1. As DB with one Al, one Ga and one In back bond near the Al₂O₃/As-terminated In₀.₅Ga₀.₅As(001) interface, 1.1 Å into the In0.5Ga0.5As from interface 1, the upper As-terminated (001) face of In0.5Ga0.5As against Al2O3, total charge 0, reaction: among the atoms of As• + NH3, a step that breaks As-As and N-H and forms As-H and As-N: RPBE (remark: one path at one site in one model; not checked against measurements) ΔE = E_final − E_initial 0.74 eV
2. SiO₂ layer on Si(001), Si dangling bond (backed by three Si, a centre of the Pb family) near the interface, 0.9 Å into the Si from interface 1, total charge 0, reaction: Si-F + H2O → Si-OH + HF: DFT-r2SCAN (remark: one path at one site in one model; the reactants have a lower arrangement; the products have a lower arrangement; not checked against measurements) ΔE = E_final − E_initial 0.07 eV
3. Si dangling bond back-bonded to three O atoms near the interface of SiO₂ on Si₀.₇₅Ge₀.₂₅(001) strained to Si, 3.6 Å into the amorphous SiO2 from interface 2, total charge 0, reaction: Si• + H2S → Si-SH + H: RPBE (remark: one path at one site in one model; not checked against measurements) ΔE = E_final − E_initial 0.27 eV